{"formula": "barium monogermanide (BaGe)", "sg": "#63", "case": "+1% uniaxial deformation along [001]", "xc": "GGA-PBE", "remark": "doubtful: it includes the strain energy of another functional's geometry", "energy relative to the unstrained cell [meV/atom]": -2.022}